Simulation summary

Calculations on CsMo4O4(P3O10)(P2O7)2 (P-1, #2) with r2SCAN+U yield a VB1–VB2 splitting in the spin channel of the VBM of 0.05 eV.